Simulation summary

hexagonal GaN in No. 186 (wurtzite structure, in tension along [10-11], other stresses relaxed) was studied in r2SCAN, where its lateral strain ε_lat parallel to [-12-10] at 1% axial extension equals -0.2 %, its lateral strain ε_lat parallel to [-12-10] at 2.5% axial extension equals -0.5 %, its lateral strain ε_lat parallel to [-12-10] at 5% axial extension equals -0.9 %, its lateral strain ε_lat parallel to [-12-10] at 7.5% axial extension equals -1.3 %, its lateral strain ε_lat parallel to [-12-10] at 10% axial extension equals -1.5 % and its lateral strain ε_lat parallel to [-12-10] at 12.5% axial extension equals -1.6 %. cyclo[CH2CH2CH2CH2CHCH] adsorbed on Si/Ti-terminated C54-TiSi2(131) (axes a < b < c) was studied in optB88-vdW//rev-vdW-DF2 (remark: the same calculation in rev-vdW-DF2 missed its lab check on binding energies), where its harmonic free energy of adsorption at 10 Pa and 200 °C equals 0.19 eV, its harmonic free energy of adsorption at 10 Pa and 300 °C equals 0.47 eV and its harmonic free energy of adsorption at 10 Pa and 400 °C equals 0.75 eV. Within HSE06//r2SCAN+rVV10, the reaction HF(g) → F(surface) + 1/2 H2(g) on initially bare Si0.5Ge0.5(100), with buckled dimers (p(2×2)), after adsorbing 4.9 F per nm² (1.23 nm² cell) (remark: r2SCAN+rVV10 missed its lab check on metals; a rebuilt layer, which a real surface needn't reach; one random arrangement of the alloy) is found to have a mean reaction energy between zero coverage and this coverage of -1.46 eV. Within HSE06, Ti interstitial migration in ZB GaAs (path: the lowest for long-range travel, charge +2) is found to have an Em of 1.36 eV. Within RPBE//rev-vdW-DF2, Ni23B6 in Fm-3m (remark: only collinear orders in a small cell were searched) is found to have a total magnetic moment per formula unit of 2.63 μ_B and a max. atomic moment of 0.46 μ_B. Within r2SCAN+rVV10, a surface O atom (bonded to Si, and to Hf of the adsorbate; 0.4 Å below the adsorbate-free surface's top heavy atom) beside the adsorbed product of the step O-H* + Hf(OEt)4 → O-Hf(OEt)3* + EtOH on SiO2(101) (α-cristobalite, single SiOH: 4.9 nm⁻²) (coverage 0.61 per nm²) (remark: the product may have lower forms) is found to have an O–Si bond length of 1.59 Å and a substrate–adsorbate bond distance d(O–Hf) of 1.97 Å. Within transition-state theory with Eckart tunneling on r2SCAN-D4//ωB97X-D3(BJ), the gas-phase abstraction Ir(acac)(CO)2 + OH → Ir(CH3C(O)CHC(CH2)O)(CO)2 + H2O (acac: acetylacetonate) (remark: not checked against measurements) is found to have a log₁₀ of the rate coefficient in cm³ molecule⁻¹ s⁻¹ at 100 °C in the high-pressure limit of -9.6, a log₁₀ of the rate coefficient in cm³ molecule⁻¹ s⁻¹ at 200 °C in the high-pressure limit of -10.0, a log₁₀ of the rate coefficient in cm³ molecule⁻¹ s⁻¹ at 300 °C in the high-pressure limit of -10.4 and a log₁₀ of the rate coefficient in cm³ molecule⁻¹ s⁻¹ at 400 °C in the high-pressure limit of -10.7. Within RPBE ΔSCF on r2SCAN+rVV10 geometries, a Ru atom (bonded to 4 O) of intact adsorbed RuO4 on adsorbate-free Mo(110) (coverage 0.89 per nm²) (remark: not checked against measurements; partly dissociated, with a bond stretched by over 18%; at best metastable, as a reacted form is lower; less sure for a transition metal in a compound) is found to have a Ru 3d5/2 BE shift from Ru with 4 bonded O neighbors in RuO4 vapor (WF of the adsorbate-free surface added) of -9.65 eV. Within r2SCAN+rVV10 on r2SCAN geometries, interstitial In in a-SiN:H with 20 at.% H (charge +1, mean over cells) (remark: not checked against measurements; the glass is a bond-switching model; the guest binds to a flaw of the glass in some cells) is found to have a ΔE‡ for 10 Å migration from the lowest-energy site of 2.41 eV. An O atom (bonded to 1 In, 1 Ga and 1 Zn at 1.95 to 2.11 Å) in amorphous 4:2:3 indium-gallium-zinc oxide (defect-free, quenched sample 1) was studied in LAK on r2SCAN geometries (remark: such values missed their lab check; a learned potential made the glass), where its electric quadrupole coupling constant C_Q of the O-17 nucleus equals 4.03 MHz. AbA/BcB/CaC-stacked 3-layer MoS2 (sites lettered from the bottom, anions in capitals, doped by two symmetric gates, carriers at 300 K, atoms held fixed) was studied in rev-vdW-DF2 (remark: not checked against measurements), where its proportion of carriers residing in layer 1 from the bottom for a total sheet hole density of 3×10¹³ cm⁻² equals 0.18, its proportion of carriers residing in layer 2 from the bottom for a total sheet hole density of 3×10¹³ cm⁻² equals 0.52, its proportion of carriers residing in layer 3 from the bottom for a total sheet hole density of 3×10¹³ cm⁻² equals 0.29, its proportion of carriers residing in layer 1 from the bottom for a total sheet hole density of 1×10¹³ cm⁻² equals 0.16, its proportion of carriers residing in layer 2 from the bottom for a total sheet hole density of 1×10¹³ cm⁻² equals 0.56 and its proportion of carriers residing in layer 3 from the bottom for a total sheet hole density of 1×10¹³ cm⁻² equals 0.28. An inhibitor layer of CF3COOH (bound by CF3COOH → C2O2F3* + ½ H2) on clean copper (111) surface (1.48 nm² cell) was studied in optB88-vdW//r2SCAN+rVV10 (remark: r2SCAN+rVV10 missed its lab check on layers' densities and losses), where its reaction energy per added molecule from 0 to 0.7 per nm² equals -0.74 eV, its reaction energy per added molecule from 0.7 to 1.3 per nm² equals -0.83 eV, its reaction energy per added molecule from 1.3 to 2 per nm² equals -0.83 eV, its reaction energy per added molecule from 2 to 2.7 per nm² equals -0.83 eV, its reaction energy per added molecule from 2.7 to 3.4 per nm² equals -0.87 eV and its reaction energy per added molecule from 3.4 to 4 per nm² equals -0.96 eV. an orthorhombic (Pca2_1) Hf0.5Zr0.5O2(001) ferroelectric capacitor with Rh(110) electrodes at zero bias (8 cation planes thick, ordered alloy, fcc Rh strained to fit the film, abrupt single-domain model, polarization counted from cubic fluorite) was studied in HSE06 band edges on the r2SCAN+rVV10 line-up (remark: this method missed its lab check), where its electron Schottky barrier height with polarization pointing away from the interface equals 2.81 eV, its electron barrier height for polarization directed toward the interface equals 2.92 eV, its hole barrier Φh at the interface with negative bound polarization charge equals 2.95 eV and its hole Schottky barrier height with polarization pointing toward the interface equals 2.85 eV. Within transition-state theory on optB88-vdW//r2SCAN+rVV10, the reaction MoO2Cl2 → MoO2Cl* + Cl* on amorphous HfO2 with 6.7 OH per nm² (1.19 nm² cell, gas at 10 Pa) (remark: r2SCAN+rVV10 missed its lab check on sticking probabilities; a higher saddle may lie on the way; one patch of a glass that a learned potential made; other bonds change too; the saddle may be that of another motion) is found to have a lg(k/s⁻¹) for the reaction starting from the adsorbed state, 250 °C of 11.8. Within RPBE, the impurity-diffusion jump of one zirconium atom into a neighboring tantalum vacancy in cubic Ta in No. 229 (2.86 Å jump with fractional vector 0.5, 0.5, 0.5) (remark: not checked against measurements) is found to have a migration energy Em of 0.40 eV. the gas-phase dissociation BMe2(OtBu) → BMe(OtBu) + CH3 was studied in PBE0-D3(BJ)//ωB97X-D3(BJ) (remark: not checked against measurements), where its bond dissociation energy D_0 equals 4.10 eV. the elementary step SiBr2Cl2* + * → SiBr2Cl* + Cl* on TaSi2(10-12) with Si termination was studied in harmonic transition-state theory on RPBE//rev-vdW-DF2, where its log10 kb (s⁻¹ per site, unit coverages) at 300 °C equals -1.4 and its log10 of the probability of reaction per surface impingement from the gas at 300 °C equals -15.4. Te_Se in free-standing monolayer GaSe was studied in r2SCAN+rVV10 with spin–orbit coupling (remark: such values missed their lab check), where its donor level (+/0) above Ev equals -0.32 eV, its donor level (+/0) below Ec equals 2.89 eV, its (+1/0) charge transition level relative to the vacuum level equals -6.38 eV, its acceptor level (0/−) above Ev equals 2.99 eV, its acceptor level (0/−) below Ec equals -0.42 eV and its (0/-1) charge transition level relative to the vacuum level equals -3.07 eV. Within r2SCAN, substitutional Cu on the Ru site in tetragonal Ru2Al3 in No. 139 (remark: not checked against measurements) is found to have a relative formation energy of Cu (most stable site = 0) under extreme Ru-rich conditions, at which a native defect forms at no energy cost of 1.44 eV, a relative formation energy of Cu (most stable site = 0) under extreme Al-rich conditions, at which a native defect forms at no energy cost of 0.00 eV and a relative formation energy of Cu (most stable site = 0) at chemical potentials midway between the two limits of 0.00 eV. Within scalar-relativistic ωB97M-V, an isolated neutral H–Se atom pair (lowest electronic state found, relative to the separate atoms) (remark: not checked against measurements) is found to have an interaction potential at an internuclear distance of 0.25 Å of 439.2 eV, an interaction potential at an internuclear distance of 0.3 Å of 288.0 eV, an interaction potential at an internuclear distance of 0.35 Å of 199.3 eV, an interaction potential at an internuclear distance of 0.4 Å of 143.9 eV, an interaction potential at an internuclear distance of 0.45 Å of 107.1 eV and an interaction potential at an internuclear distance of 0.5 Å of 81.13 eV. Within r2SCAN, Mn substituting for Al at the Σ5 (210)[001] symmetric tilt grain boundary in L12 Al3Sc (substituting on the most compressed Al site, one solute atom per 1.12 nm²) (remark: not checked against measurements) is found to have a segregation energy relative to a substitutional site in bulk Al3Sc (negative = favorable segregation) of -0.20 eV. An In atom (bonded to 5 O; to 6 O without the defect; 2.49 Å from the defect) at an O vacancy (charge 0; the missing O was bonded to 3 In and 1 Zn; nearest metals In at 1.7 Å, Zn at 2.0 Å, In at 2.5 Å, In at 2.9 Å and In at 2.9 Å) in a-InGaZnO4 (low density, 5.53 g/cc) was studied in HSE06 on r2SCAN geometries (remark: such values missed their lab check, which had only other elements; a learned potential made the glass), where its ¹¹⁵In C_Q equals 233 MHz. the gas-phase ion-pair formation e⁻ + BH(NEt2) → B(NEt2)⁺ + H⁻ + e⁻ was studied in r2SCAN-D4//ωB97X-D3(BJ) (remark: not checked against measurements), where its thermochemical reaction threshold ΔE(0 K) equals 10.10 eV. the gas-phase dissociative ionization e⁻ + InMe2(acac) → InMe(acac) + CH3⁺ + 2 e⁻ (acac: acetylacetonato) was studied in B2GP-PLYP-D3(BJ)//ωB97X-D3(BJ) (remark: not checked against measurements), where its thermochemical reaction threshold ΔE(0 K) equals 12.54 eV. Within RPA@PBEsol//r2SCAN+rVV10, SiH3(NMe2) adsorbed on bare Si(100), with buckled dimers (p(2×2)) (coverage 0.85 per nm², intact) (remark: not checked against measurements; at best metastable, as a reacted form is lower in r2SCAN+rVV10) is found to have an E_ads (negative for stable adsorption) of -1.59 eV. Within HSE06, an O vacancy in amorphous In-Ga-Zn oxide (In:Ga:Zn = 3:1:1) (mean over 3 sites with 2 In + 1 Ga + 1 Zn around the O site) (remark: a learned potential made the glass; not checked against measurements; the RPA puts such levels lower in energy; leaves out sites that trap nothing; some of its traps are shallow in r2SCAN, and may ionise in a larger cell) is found to have a transition level (2+/0) below Ec of -0.68 eV and a position of the +2/0 charge-state transition below the conduction band bottom, once each charge state has taken any downhill hop of -0.92 eV. Within binary-encounter-Bethe (BEB) theory on Hartree-Fock orbitals with an ωB97M-V threshold, gaseous ZrF4(NHMe2) (name: (dimethylamine)tetrafluorozirconium) (remark: not checked against measurements; Hartree-Fock's electronic state may differ from DFT's) is found to have a total ionization cross section at an incident electron energy of 12 eV of 0.0640 Å², a total ionization cross section at an incident electron energy of 15 eV of 0.319 Å², a total ionization cross section at an incident electron energy of 20 eV of 2.17 Å², a total ionization cross section at an incident electron energy of 30 eV of 6.68 Å², a total ionization cross section at an incident electron energy of 50 eV of 11.4 Å² and a total ionization cross section at an incident electron energy of 70 eV of 13.3 Å². Within r2SCAN+rVV10, anatase-type TiO2 containing 1 titanium vacancy and 4 O-site F for every 8 formula units (lowest arrangement found, stress-free, space group P2, the ideal anatase cell's axes a ≤ b) (remark: not checked against measurements) is found to have a unit-cell dimension a of 3.809 Å, a unit cell parameter b of 3.809 Å, a cell length c of 9.335 Å, a volume per formula unit of 33.86 Å^3 and a maximum angular distortion of the unit cell from 90° of 0.5 deg. Within PBEsol ΔSCF on r2SCAN+rVV10 geometries, a Si atom (bonded to 3 H and N; Si-N 1.78 Å) of intact adsorbed trisilylamine on Ru(0001)-(2×2) with 0.25 ML of O in hcp sites (coverage 0.99 per nm²) (remark: its lab check passed, but had no case like this; at best metastable, as a reacted form is lower) is found to have a Si 2p3/2 core-level binding energy (CLBE, Fermi-level reference, aligned to one measured peak) of 100.95 eV. Within a collision-limit estimate on r2SCAN-D4//PBE0-D3(BJ), the gas-phase reaction AlCl2(OiPr) → AlCl2 + OiPr (remark: not checked against measurements) is found to have an upper bound on log10(k∞/s⁻¹) at 200 °C of -30.0, an upper bound on log10(k∞/s⁻¹) at 300 °C of -21.3 and an upper bound on log10(k∞/s⁻¹) at 400 °C of -15.2. Within r2SCAN, an O atom (neighbours Ga at 1.86 Å (which has 5 O), Ga at 1.89 Å (6 O), In at 2.12 Å (5 O); 3.18 Å from the defect) at an O vacancy (charge +1; the missing O was bonded to 1 In and 2 Ga; nearest metals Ga at 2.0 Å, In at 2.1 Å, Ga at 2.6 Å, Ga at 2.9 Å and In at 3.6 Å) in amorphous In-Ga-O with In:Ga = 2:1 (remark: not checked against measurements; a learned potential made the glass; the structure isn't a minimum in HSE06; it may ionize in a larger cell; this form is never the stable one in HSE06) is found to have a ¹⁷O isotropic hyperfine coupling constant of -60.4 MHz, a smallest-magnitude ¹⁷O A-tensor principal component of -52.3 MHz, a principal ¹⁷O HFCC (middle in magnitude) of -52.5 MHz and an oxygen-17 principal hyperfine parameter A of largest magnitude of -76.4 MHz. Within HSE06 on r2SCAN+rVV10 geometries, a vacancy of O at the 180° domain wall on (11-20) in R3c LiNbO3 (the Y wall, charge +2, defect at (0.875, 0.25, 0.625) of the non-polar parent's rhombohedral cell, one defect per 82 Å² of wall) (remark: not checked against measurements) is found to have a clean-wall barrier for an equal wall area of 0.219 eV.